First-principles data

crystal	method	remark	E_ad from the free atom, after surface incorporation or rearrangement [eV]
single Ru adatom on the Cu_0.75In_0.25 top layer of Cu(100)	r2SCAN+rVV10	this method missed its lab check on metal adatoms; the added element's arrangement is assumed; one such structure, met by chance	-5.299
single Ru adatom on a pseudomorphic Cu bilayer on Ru(0001)	r2SCAN+rVV10	this method missed its lab check on metal adatoms; the added element's arrangement is assumed; one such structure, met by chance	-4.430